Calculated properties

We ran r²SCAN+rVV10//rev-vdW-DF2 on the reaction Ru(Cp)* → Ru(cyclo[CCHCHCHCH])* + H* on Ru(10-11) (remark: the same calculation in rev-vdW-DF2 missed its lab check) and found that its activation barrier from the adsorbed reactant is 0.95 eV. We ran PBE0-D3(BJ) on r²SCAN+rVV10 geometries on one HF molecule in SiO2 glass (remark: not checked against measurements; a learned potential made the glass; in some cells a lower path may be missing, or one of the path's saddles is unconfirmed, so the barrier may be too low) and found that its barrier to permeation (highest point of the easiest path through the glass, relative to the free gas, median over 5 cells) is 0.12 eV and its barrier to diffusion (highest point of the easiest path through the glass, relative to the lowest site, median over 5 cells) is 0.51 eV. When the gas-phase reaction LaCl3(OH2) → LaCl3 + H2O is calculated with r²SCAN-D4//PBE0-D3(BJ) (remark: not checked against measurements), the bond dissociation enthalpy at 298 K is 92.0 kJ/mol. When an isolated neutral Mg–Bi atom pair (putative electronic ground state) is calculated with scalar-relativistic r²SCAN, the highest occupied orbital energy (2 Å apart) is -4.50 eV, the highest occupied orbital energy (2.2 Å apart) is -4.24 eV, the highest occupied orbital energy (2.4 Å apart) is -4.04 eV and the highest occupied orbital energy (2.6 Å apart) is -4.01 eV. When perovskite-phase CaTiO3 with 1 calcium substituted for titanium and 1 oxygen vacancy for every 8 formula units (lowest-energy configuration found, zero stress, space group P1, pseudocubic axes with a ≤ b ≤ c) is calculated with r²SCAN+rVV10 (remark: not checked against measurements; includes local shifts around the defects), the mean polar displacement of Ti along a is 0.008 Å, the mean polar displacement of Ti along b is 0.067 Å and the mean polar displacement of Ti along c is 0.028 Å. We ran optB88-vdW//rev-vdW-DF2 on the decomposition of chemisorbed or physisorbed CH3CH(CH3)NCCH3 to surface-bound CH3CH(CH3)NCCH2 and H on Ni/Si-terminated NiSi(111) (remark: not checked against measurements) and found that its reaction energy (each species adsorbed separately) is 0.04 eV. We ran B3LYP-D4/C-PCM on Mo–O bond scission in MoO2(OH)-OMoO2OH, a molecular model of MoO3, via acidic hydrolysis with H3O⁺ in water (1 M etchant, +3 explicit H2O, hydrolytic cleavage) (remark: this method missed its lab check; rough, as its top isn't a saddle; probably too high, as the hydronium must stay beside the bond; the metal has fewer neighbors than in many solids, so may react far more easily than its film; the metal may hold too few waters; ωB97M-V's barriers on metals are below measured ones; forms with a further bridge, which can be much lower, were left out) and found that its Gibbs energy rise at 25 °C (between the two points that set ωB97M-V's barrier) is 34.0 kJ/mol. When the surface step Nb(CH3O)* + H* → Nb* + CH3OH* over Si-terminated NbSi2(10-12) is calculated with r²SCAN+rVV10//rev-vdW-DF2 (remark: the same calculation in rev-vdW-DF2 missed its lab check; a much lower path may exist), the activation barrier from the separately adsorbed reactants is 2.62 eV. We ran CCSD(T)//ωB97X-D3(BJ) on the gas-phase dissociative ionization e⁻ + BH2(OSiMe3) → BH2 + OSiMe3⁺ (rearranged) + 2 e⁻ (remark: not checked against measurements) and found that its thermochemical threshold energy at 0 K is 12.59 eV. We ran DD-r²SCAN on the O interstitial (O_i) in hexagonal GaN (most stable geometry for each charge state) (remark: not checked against measurements) and found that its lowest principal value of the elastic dipole (positive if it expands the crystal) (charge 0) is 7.5 eV, its middle principal value of the elastic dipole (positive if it expands the crystal) (charge 0) is 13.1 eV and its highest principal value of the elastic dipole (positive if it expands the crystal) (charge 0) is 19.5 eV. We ran rev-vdW-DF2//r²SCAN+rVV10 on the reaction C2H5* → H* + C2H4(g) (β-hydride elimination; the group's β H atom goes to a surface Ge atom that is two bonds from its site) at the two atoms of one dimer (Ge-C2H5 and Ge-H) on (001)-(2×1) surface of Ge, clean away from the reaction site (2.56 nm² simulation cell) (remark: not checked against measurements) and found that its reaction energy (to the separated products) is 1.76 eV, its reaction energy (to the adsorbed products, before desorption) is 1.24 eV and its desorption energy of the gaseous product is 0.51 eV. We ran r2SCAN meta-GGA on S_C at a 30° C-core Shockley partial on the (0001) basal plane of SiC in No. 186 (4H polytype, Burgers vector 1/3⟨1-100⟩, line along ⟨11-20⟩, glide plane (0001), core structure: glide set, with its core atoms paired along the line, one defect per 12.3 Å of line) (remark: this method missed its lab check in Si) and found that its binding energy to the dislocation (positive if they attract, Fermi level at mid-gap, charge 0 at the core and +2 in the bulk) is 2.25 eV, its binding energy to the dislocation (positive if they attract, charge +2) is 0.69 eV, its binding energy to the dislocation (positive if they attract, charge +1) is 2.69 eV and its binding energy to the dislocation (positive if they attract, charge 0) is 4.14 eV. When IrOI⁻ formation by gas-phase elimination of atomic O from IrO2I⁻ is calculated with ωB97M-V//ωB97X-D3(BJ) (remark: not checked against measurements; unsure, as CCSD(T) disagrees; a ground state's spin is unsure), the dissociation energy at 0 K is 4.86 eV. When the transition state of the gas-phase protolysis Cu(hfac)(vtms) + HCl → Cu(vtms)Cl + Hhfac (singlet path; Hhfac: hexafluoroacetylacetone (enol), hfac: hexafluoroacetylacetonate, vtms: vinyltrimethylsilane, SiC5H12) is calculated with ωB97X-D3(BJ), the Cu-O distance (breaking bond) is 1.98 Å, the Cu-O Mayer bond order (breaking bond) is 0.46, the H-Cl distance (breaking bond) is 1.40 Å, the H-Cl Mayer bond order (breaking bond) is 0.73, the Cu-Cl distance (forming bond) is 2.41 Å and the Cu-Cl Mayer bond order (forming bond) is 0.42. When the aqueous cleavage of the Ti-N bond of Ti(OH)3-NHTi(OH)3 (a cluster model of the oxidised surface of a nitride of Ti) by HF2⁻ (3 further explicit waters, etchant at 1 mol/L, a path on which the metal first binds the new group) is calculated with PBE0-D3(BJ)/SMD//B3LYP-D4 (remark: this method missed its lab check; includes the metal's uptake of water; the metal may hold too few waters; forms with a further bridge, which can be much lower, were left out), the Gibbs energy of the product complex relative to the separated reactants (25 °C) is -106.0 kJ/mol. When polar orthorhombic (Pca21) Hf0.5Zr0.5O2 with Sc on 3.12% of the cation sites and Ta on 3.12% of the cation sites (cell and ions relaxed to zero stress, single Hf15Zr15ScTaO64 SQS cell, single-domain state, 1 along the long axis, 3 along P measured from the fluorite phase) is calculated with DFT-LDA (remark: not checked against measurements), the elastic constant C11 is 415 GPa, the elastic constant C22 is 405 GPa, the elastic constant C33 is 387 GPa, the elastic constant C23 is 136 GPa, the elastic constant C13 is 130 GPa and the elastic constant C12 is 168 GPa.